First-principles data

When MgSiO3 (enstatite, Pbca) is measured, the Debye temperature is 731 K (from elastic constants, from room-temperature mean sound velocity). When MgSiO3 (orthorhombic) is measured, the Poisson's ratio is 0.216 (single crystal, 298 K, Hill average from single-crystal elastic constants, Brillouin scattering) and the transverse speed of sound is 4.864 km/s (single crystal, 298 K, Hill average from single-crystal elastic constants, Brillouin scattering). When MgSiO3 (perovskite, Pnma) is measured, the longitudinal speed of sound is 10.94 km/s (298 K, isotropic average). PBEsol predicts that MgSiO$_3$ in R$\bar{3}$c has an elastic constant C33 of 149.4 GPa, an elastic constant C44 of 45.36 GPa, a Poisson's ratio (Hill average) of 0.268, a longitudinal speed of sound in a polycrystal of 7.654 km/s, a transverse speed of sound in a polycrystal of 4.306 km/s and an elastic Debye temperature of 652.7 K.

PBEsol predicts that WNbGeSi3 in P4mm has an elastic constant C33 of 437.1 GPa, an elastic constant C44 of 195.4 GPa, a Drude plasma energy (mean over directions) of 3.664 eV, a Drude plasma energy (in the basal plane) of 4.235 eV, a Drude plasma energy (along c) of 2.096 eV and a resistivity times mean free path, ρλ (mean over directions) of 22.71 10⁻¹⁶ Ω m².